DFT results

When K4VP2S9 [Pna21] is calculated with r²SCAN+rVV10, the 44 component of the elastic stiffness tensor in Voigt notation is 6.8 GPa, the 55 component of the elastic stiffness tensor in Voigt notation is 16.7 GPa and the 66 component of the elastic stiffness tensor in Voigt notation is 9.3 GPa.
When YbHg [Pm-3m] is calculated with DFT (r2SCAN), the 11 component of the elastic stiffness tensor in Voigt notation is 76.5 GPa, the 12 component of the elastic stiffness tensor in Voigt notation is 42.0 GPa and the 44 component of the elastic stiffness tensor in Voigt notation is 35.6 GPa.
We ran r²SCAN+rVV10 on C12H28Cs2MgN12O22 [P-1] and found that its 11 component of the elastic stiffness tensor in Voigt notation is 26.4 GPa, its 12 component of the elastic stiffness tensor in Voigt notation is 16.9 GPa, its 13 component of the elastic stiffness tensor in Voigt notation is 15.1 GPa, its 22 component of the elastic stiffness tensor in Voigt notation is 65.5 GPa, its 23 component of the elastic stiffness tensor in Voigt notation is 42.5 GPa and its 33 component of the elastic stiffness tensor in Voigt notation is 70.0 GPa.
When Pd6Au2Zn [C2/m] is calculated with DFT (r2SCAN), the 46 component of the elastic stiffness tensor in Voigt notation is 0.7 GPa.
We ran r²SCAN+U on Co2Mn3Fe(PO4)6 [P1] and found that its 11 component of the elastic stiffness tensor in Voigt notation is 219 GPa, its 12 component of the elastic stiffness tensor in Voigt notation is 118 GPa, its 13 component of the elastic stiffness tensor in Voigt notation is 108 GPa, its 22 component of the elastic stiffness tensor in Voigt notation is 225 GPa, its 23 component of the elastic stiffness tensor in Voigt notation is 106 GPa and its 33 component of the elastic stiffness tensor in Voigt notation is 234 GPa.
When Sr2InReN4 [P-1] is calculated with DFT (r2SCAN), the 11 component of the elastic stiffness tensor in Voigt notation is 118 GPa, the 12 component of the elastic stiffness tensor in Voigt notation is 41.3 GPa, the 13 component of the elastic stiffness tensor in Voigt notation is 54.9 GPa, the 22 component of the elastic stiffness tensor in Voigt notation is 77.6 GPa, the 23 component of the elastic stiffness tensor in Voigt notation is 36.4 GPa and the 33 component of the elastic stiffness tensor in Voigt notation is 126 GPa.
When ScB2C2 [Pbam] is calculated with DFT (r2SCAN), the 11 component of the elastic stiffness tensor in Voigt notation is 654 GPa, the 12 component of the elastic stiffness tensor in Voigt notation is 128 GPa, the 13 component of the elastic stiffness tensor in Voigt notation is 33.3 GPa, the 22 component of the elastic stiffness tensor in Voigt notation is 684 GPa, the 23 component of the elastic stiffness tensor in Voigt notation is 48.5 GPa and the 33 component of the elastic stiffness tensor in Voigt notation is 256 GPa.
We ran r²SCAN+rVV10 on La4BiTe2Se [P2/m] and found that its 44 component of the elastic stiffness tensor in Voigt notation is 52.2 GPa, its 55 component of the elastic stiffness tensor in Voigt notation is 51.9 GPa, its 66 component of the elastic stiffness tensor in Voigt notation is 34.5 GPa, its 15 component of the elastic stiffness tensor in Voigt notation is -24.2 GPa, its 25 component of the elastic stiffness tensor in Voigt notation is 24.9 GPa and its 35 component of the elastic stiffness tensor in Voigt notation is -0.1 GPa.
We ran DFT (r2SCAN) on arsenopyrite-type RuSbTe and found that its 46 component of the elastic stiffness tensor in Voigt notation is -22.1 GPa.
We ran DFT (r2SCAN) on ScNb5C6 [C2/m] and found that its 46 component of the elastic stiffness tensor in Voigt notation is 31.1 GPa.
When NdOBr (neodymium oxybromide) [P4/nmm] is calculated with DFT (r2SCAN), the 11 component of the elastic stiffness tensor in Voigt notation is 134 GPa, the 12 component of the elastic stiffness tensor in Voigt notation is 36.1 GPa, the 13 component of the elastic stiffness tensor in Voigt notation is 20.8 GPa, the 33 component of the elastic stiffness tensor in Voigt notation is 13.2 GPa, the 44 component of the elastic stiffness tensor in Voigt notation is 21.5 GPa and the 66 component of the elastic stiffness tensor in Voigt notation is 50.3 GPa.
We ran DFT (r2SCAN) on Ni6Si5 [P21/m] and found that its 44 component of the elastic stiffness tensor in Voigt notation is 122 GPa, its 55 component of the elastic stiffness tensor in Voigt notation is 86.6 GPa, its 66 component of the elastic stiffness tensor in Voigt notation is 112 GPa, its 15 component of the elastic stiffness tensor in Voigt notation is -19.8 GPa, its 25 component of the elastic stiffness tensor in Voigt notation is -6.9 GPa and its 35 component of the elastic stiffness tensor in Voigt notation is 4.3 GPa.
We ran r²SCAN+U+rVV10 on TiOBr (titanium oxybromide) [Pmmn] and found that its 11 component of the elastic stiffness tensor in Voigt notation is 106 GPa, its 12 component of the elastic stiffness tensor in Voigt notation is 33.2 GPa, its 13 component of the elastic stiffness tensor in Voigt notation is 17.4 GPa, its 22 component of the elastic stiffness tensor in Voigt notation is 208 GPa, its 23 component of the elastic stiffness tensor in Voigt notation is 15.4 GPa and its 33 component of the elastic stiffness tensor in Voigt notation is 34.9 GPa.
When YNi2Ge2 [I4/mmm] is calculated with DFT (r2SCAN), the 11 component of the elastic stiffness tensor in Voigt notation is 220 GPa, the 12 component of the elastic stiffness tensor in Voigt notation is 65.0 GPa, the 13 component of the elastic stiffness tensor in Voigt notation is 99.4 GPa, the 33 component of the elastic stiffness tensor in Voigt notation is 200 GPa, the 44 component of the elastic stiffness tensor in Voigt notation is 58.6 GPa and the 66 component of the elastic stiffness tensor in Voigt notation is 40.7 GPa.
When Co4SnS8 [F-43m] is calculated with DFT (r2SCAN), the 11 component of the elastic stiffness tensor in Voigt notation is 117 GPa, the 12 component of the elastic stiffness tensor in Voigt notation is 64.3 GPa and the 44 component of the elastic stiffness tensor in Voigt notation is 53.5 GPa.
We ran DFT (r2SCAN) on ordered Ta1.5Nb1.5Ir [Pmm2] and found that its 44 component of the elastic stiffness tensor in Voigt notation is 93.3 GPa, its 55 component of the elastic stiffness tensor in Voigt notation is 97.3 GPa and its 66 component of the elastic stiffness tensor in Voigt notation is 95.5 GPa.
We ran DFT (r2SCAN) on Sc3MoAl8 [R3m] and found that its 11 component of the elastic stiffness tensor in Voigt notation is 229 GPa, its 12 component of the elastic stiffness tensor in Voigt notation is 49.9 GPa, its 13 component of the elastic stiffness tensor in Voigt notation is 54.6 GPa, its 33 component of the elastic stiffness tensor in Voigt notation is 212 GPa, its 44 component of the elastic stiffness tensor in Voigt notation is 93.3 GPa and its 14 component of the elastic stiffness tensor in Voigt notation is 4.3 GPa.
We ran DFT (r2SCAN) on Sr2CoPtN [P4/mmm] and found that its 11 component of the elastic stiffness tensor in Voigt notation is 136 GPa, its 12 component of the elastic stiffness tensor in Voigt notation is 37.6 GPa, its 13 component of the elastic stiffness tensor in Voigt notation is 31.6 GPa, its 33 component of the elastic stiffness tensor in Voigt notation is 245 GPa, its 44 component of the elastic stiffness tensor in Voigt notation is 24.3 GPa and its 66 component of the elastic stiffness tensor in Voigt notation is 38.8 GPa.
When YSc3Zn4 [P4/mmm] is calculated with DFT (r2SCAN), the 11 component of the elastic stiffness tensor in Voigt notation is 152 GPa, the 12 component of the elastic stiffness tensor in Voigt notation is 19.2 GPa, the 13 component of the elastic stiffness tensor in Voigt notation is 58.9 GPa, the 33 component of the elastic stiffness tensor in Voigt notation is 116 GPa, the 44 component of the elastic stiffness tensor in Voigt notation is 64.0 GPa and the 66 component of the elastic stiffness tensor in Voigt notation is 26.3 GPa.
When Pd3Pt2Al [Cmmm] is calculated with DFT (r2SCAN), the 44 component of the elastic stiffness tensor in Voigt notation is 90.8 GPa, the 55 component of the elastic stiffness tensor in Voigt notation is 91.2 GPa and the 66 component of the elastic stiffness tensor in Voigt notation is 91.9 GPa.
When BaYMgNbO6 [P1] is calculated with DFT (r2SCAN), the 24 component of the elastic stiffness tensor in Voigt notation is 21.2 GPa, the 25 component of the elastic stiffness tensor in Voigt notation is 7.0 GPa, the 26 component of the elastic stiffness tensor in Voigt notation is 13.0 GPa, the 34 component of the elastic stiffness tensor in Voigt notation is 4.6 GPa, the 35 component of the elastic stiffness tensor in Voigt notation is 8.9 GPa and the 36 component of the elastic stiffness tensor in Voigt notation is 4.2 GPa.
We ran DFT (r2SCAN) on VFe2Ir5 [Fmm2] and found that its 44 component of the elastic stiffness tensor in Voigt notation is 69.6 GPa, its 55 component of the elastic stiffness tensor in Voigt notation is 141 GPa and its 66 component of the elastic stiffness tensor in Voigt notation is 131 GPa.
When Bi2MnScO6 [C2/c] is calculated with r²SCAN+U, the 46 component of the elastic stiffness tensor in Voigt notation is -1.2 GPa.
When Sr2PtO3 [Immm] is calculated with DFT (r2SCAN), the 11 component of the elastic stiffness tensor in Voigt notation is 145 GPa, the 12 component of the elastic stiffness tensor in Voigt notation is 43.2 GPa, the 13 component of the elastic stiffness tensor in Voigt notation is 59.1 GPa, the 22 component of the elastic stiffness tensor in Voigt notation is 356 GPa, the 23 component of the elastic stiffness tensor in Voigt notation is 53.1 GPa and the 33 component of the elastic stiffness tensor in Voigt notation is 279 GPa.